We ran HISS on a lutetium–indium defect pair (LuHf–InHf) in monoclinic HfO2 (total magnetic moment 1 μB for q = -1 and 0 μB for q = -2, metastable configuration at q = -2) (remark: one charge is never the lowest (negative U); the pair isn't bound at some charges; the host also self-traps holes; such values missed their lab check) and found that its vertical emission energy for recombination of a valence band hole with the defect in charge state -2 is 0.23 eV and its vertical photoionisation energy for hole release from charge state -1 is 2.97 eV. We ran hybrid DFT (HSE06) on As on Si's site next to interstitial N in diamond cubic Si (Fd-3m) (net spin 0 μB at charge +2 and 1 μB at charge +1) (remark: one charge is never the lowest (negative U); the pair isn't bound at some charges; such energies were too low in their lab check) and found that its vertical photoluminescence energy for electron capture at charge +2 is 0.82 eV, its optical ionization energy (vertical) for electron detrapping from charge +1 is 1.07 eV, its vertical emission energy for recombination of a valence band hole with the defect in charge state +1 is 0.08 eV and its vertical photoionisation energy for hole release from charge state +2 is 0.33 eV. We ran HISS on a vacancy–gallium defect pair (VO–GaHf) in HfO4Zr (Pc, #7) (O site, 2 Hf + 1 Zr neighbours at a mean 2.11 Å, net moment 0 μB at charge +1 and 1 μB at charge 0, metastable form at charge +1) (remark: one charge is never the lowest (negative U); the host also self-traps holes; such values missed their lab check) and found that its vertical emission energy for recombination of a valence band hole with the defect in charge state 0 is 3.14 eV and its vertical photoionisation energy for hole release from charge state +1 is 6.06 eV. When Pt on Si's site in 3C-SiC (F-43m) (net spin 0 μB at charge +2 and 1 μB at charge +1) is calculated with DD-r2SCAN (remark: the same atoms are lower as another defect; such values missed their lab check), the vertical photoluminescence energy for electron capture at charge +2 is 1.49 eV, the optical ionization energy (vertical) for electron detrapping from charge +1 is 2.06 eV, the vertical emission energy for recombination of a valence band hole with the defect in charge state +1 is 0.54 eV and the vertical photoionisation energy for hole release from charge state +2 is 1.11 eV.